formula  space group  functional  result
BeCrSnF6  P1, no. 1  r²SCAN+U+rVV10  Cr-site μ_spin magnitude (incl. SOC) 3.08 μB; total spin moment M_spin with spin–orbit coupling (SOC) 4.00 μB per formula unit
Ca3Pd2Au2Ge4  Immm, no. 71  DFT (r2SCAN)  Fermi-level DOS projected onto Ca 3d orbitals (per eV per Ca atom) 0.41; Fermi-level DOS projected onto Pd 4d orbitals (per eV per Pd atom) 0.39; Fermi-level DOS projected onto Au 5d orbitals (per eV per Au atom) 0.087; Fermi-level DOS projected onto Ge 4s orbitals (per eV per Ge atom) 0.044; Fermi-level DOS projected onto Ge 4p orbitals (per eV per Ge atom) 0.55